Crystal; Symmetry; Case; Method; Remark; Result
Ti3MoAl2; P-3m1; -; r²SCAN; -; "electronic DOS in a window of about ±0.2 eV centered on the Fermi energy 0.395 states/eV per atom; isotropically averaged Drude plasma energy 1.553 eV; in-plane Drude plasma frequency 1.592 eV; Drude plasma energy ħω_p along the c axis 1.474 eV; ⟨ρλ⟩ (orientational average) 44.06 10⁻¹⁶ Ω m²; basal-plane ρλ 42.39 10⁻¹⁶ Ω m²"
MgCN2; Pnma, no. 62; -; DD-r2SCANH; -; calculated bandgap 7.22 eV
LiAgCu; Imm2, no. 44; at the lattice parameters of AuAgCu; LDA; -; calculated bandgap 0.00 eV
Mg2ScZrAu2Ag2; P-4m2, no. 115; -; PBEsol; -; bulk resistivity at room temperature 28.0 μΩ cm
CuAl2Se3Cl; Cm, no. 8; -; SevenNet-0 (machine-learned potential); -; bulk modulus B 32 GPa
ordered Mg0.2Hg0.8S0.2Se0.8; R3m, no. 160; -; PET-OMAD-S (machine-learned potential); -; "VRH shear modulus G 13.10 GPa; polycrystalline Young's modulus (Hill) 36.15 GPa; stiffness matrix element C11 73.53 GPa; stiffness matrix element C12 41.53 GPa; stiffness matrix element C13 36.16 GPa; stiffness matrix element C33 75.97 GPa"
ordered Cd0.4Zn0.6S0.2Se0.8; R3m, no. 160; -3% isotropic strain within the (11-20) plane; HSE06; without LO-TO splitting; highest optical phonon frequency at Γ 330 cm⁻¹
ordered LiIn0.5Ga0.5Se2; I-4, no. 82; -; DD-r2SCANH; -; calculated bandgap 3.42 eV
Ca3Hf2PbO9; P-3m1, no. 164; -; r²SCAN; -; electron band mass 0.49 m_0
Ti4Fe; I4/m; +1.6% biaxial strain in the (001) plane; MACE-MPA-0 (machine-learned potential); -; "elastic strain energy 5.275 meV atom⁻¹; mean in-plane stress (negative in compression) 3.410 GPa"
TaPd2; Immm, no. 71; -2.25% isotropic strain within the (100) plane; HSE06; without LO-TO splitting; highest optical phonon frequency at Γ 226 cm⁻¹
CaMgZnAl; F-43m, no. 216; pressure: 4.5 GPa; OFR2; -; "electronic DOS in a window of about ±0.2 eV centered on the Fermi energy 0.277 states/eV per atom; Fermi velocity averaged over the Fermi surface 9.622 10⁵ m/s"